{"formula": "K4Np3MoO12", "sg": "Im-3m", "xc": "r2SCAN", "atomic volume [Å³/atom]": 15}
{"formula": "PrFe2Ge2", "sg": "I4/mmm", "xc": "r2SCAN", "bulk elastic modulus [GPa]": 104}
{"formula": "Ba2NiOsO6", "sg": "P-3m1", "xc": "r2SCAN+U", "width of the hyperbolic region [eV]": 0.04, "mean imaginary dielectric constant ε₂ due to interband transitions at wavelengths of 800 to 2500 nm": 0.67}
{"formula": "monoclinic SrCaCoN2", "sg": "C2/m", "xc": "r2SCAN", "magnitude of the Ca quadrupole coupling constant [MHz]": 3.95, "Ca NQR frequency ν_NQR (highest line) [MHz]": 0.833, "EFG Vzz (Co) [×10²¹ V/m²]": -2.73, "asymmetry parameter η of the Co EFG tensor": 0.58, "magnitude of the Co quadrupole coupling constant [MHz]": 27.7, "Co NQR frequency ν_NQR (highest line) [MHz]": 5.74}
{"formula": "Y3MgAgAu2Al2", "sg": "Amm2", "xc": "r2SCAN", "EFG Vzz (Mg) [×10²¹ V/m²]": 0.11, "asymmetry parameter η of the Mg EFG tensor": 0.72, "magnitude of the Mg quadrupole coupling constant [MHz]": 0.539, "Mg NQR frequency ν_NQR (highest line) [MHz]": 0.149, "EFG Vzz (Al) [×10²¹ V/m²]": -0.83, "asymmetry parameter η of the Al EFG tensor": 0.20}
{"formula": "monoclinic InPa(BO3)2", "sg": "C2/c", "xc": "r2SCAN", "electron density-of-states effective mass [m_e]": 45, "effective density of states in the conduction band at room temperature [per cm³]": 7.5e+21, "energy distance from the lowest conduction band to the next [eV]": 0.00, "valence-band hole effective mass [m_e]": 2.0, "valence band DOS mass [m_e]": 2.1, "NV (300 K) [per cm³]": 7.4e+19}
{"formula": "hexagonal NbNiZn", "sg": "P6_3/mmc", "xc": "r2SCAN", "small-sphere absorption in water over the 400–700 nm range [μm²/μm³]": 11, "small-sphere absorption in water over the 700–1350 nm range [μm²/μm³]": 2.9}
{"formula": "cubic Gd4Ru6O19", "sg": "I23", "xc": "r2SCAN", "magnetization M [μB/atom]": 1.2}